formula; symmetry; functional; formation energy [eV/atom]
H30Si14C6O25; No. 174; r2SCAN+rVV10; -1.6